DFT results

At the PBEsol level, Ir2SbAsS2 (P21) (+2.25% shear strain between [100] and [010]) shows a harmonic average of the effective mass of holes over crystal directions of 0.475 m_e, an E_strain of 2.363 meV/atom and a shearing stress of 1.954 GPa.
According to PBEsol, AlLaO6P2 (R-3m) (remark: doubtful) has an electron effective mass of 6.48 m_e.
At the MACE-MPA-0 (machine-learned potential) level, Cd4S5Sn (I4/mmm) shows a minimum optical phonon frequency ω_min at the Γ point (imaginary modes negative) of 37.95 cm-1.
At the HSEsol level, Hf3VCo4 (P4/mmm) shows a calculated energy gap of 0.00 eV.